rhombohedral CaVO<sub>2</sub> (space group #166) was studied in CHGNet 0.3.0 (machine-learned potential) (remark: not the ground state), where its isotropic shear modulus μ (Hill approximation) equals 54.20 GPa, its Young's modulus E in the Hill approximation equals 139.8 GPa, its elastic constant C<sub>11</sub> equals 184.5 GPa, its elastic constant C<sub>12</sub> equals 74.14 GPa, its elastic constant C<sub>13</sub> equals 77.87 GPa and its elastic constant C<sub>33</sub> equals 166.9 GPa.